Crystal & Case & Method & Remark & ¹⁷O Fermi contact term [MHz] & Anisotropic part b of the ¹⁷O hyperfine interaction (A∥ = a$_{iso}$ + 2b) [MHz] & ¹⁷O quadrupolar coupling constant C$_{Q}$ [MHz] & Integrated spin magnetization in the atom's Voronoi volume [electrons] \\
\hline
monoclinic hafnium dioxide & titanium at the hafnium position next to an interstitial nitrogen atom, charge 0, spin 1/2, about C1 symmetry, nucleus: O with 1 N at 1.32 Å, 1 Ti at 1.94 Å and 2 Hf at 2.54 to 2.81 Å, part of the defect, 1.32 Å from the atom with the most spin & PBEsol on HSE06 geometries & this charge is never the stable one & -13.4 & -57.4 & -7.73 & 0.330 \\